First-principles data

| formula | symmetry | functional | formation energy [eV per atom] | experiment |
|---|---|---|---|---|
| orthorhombic CuCdPu2O8 | Cmmm | DFT (r2SCAN) | -2.08 | - |
| C19H12BrN3O2 | P-1 | r2SCAN+rVV10 | 0.01 | - |
| triclinic C14H21NO2S | P1 | r2SCAN+rVV10 | -0.19 | - |
| monoclinic RuSbAs | P2/m | DFT (r2SCAN) | -0.27 | - |
| tetragonal Zr4TiFe5 | P4/mmm | DFT (r2SCAN) | -0.04 | - |
| monoclinic Li2PuSe3 | C2/m | DFT (r2SCAN) | -1.53 | - |
| cubic Rb4Cd3SnCl12 | Im-3m | r2SCAN+rVV10 | -1.76 | - |
| monoclinic Pb3Se2Cl2 | C2/m | r2SCAN+rVV10 | -0.94 | - |
| rhombohedral germanium(II) iodide | R-3m | r2SCAN+rVV10 | -0.31 | GeI2 (P-3m1): formation enthalpy -92 kJ/mol (298 K) |
| Li3Np3RuS8 | R-3m | DFT (r2SCAN) | -1.58 | - |
| Rb2Au2TeSe | Amm2 | r2SCAN+rVV10 | -0.76 | - |
| rhombohedral FrTcF6 | R-3m | DFT (r2SCAN) | -2.60 | - |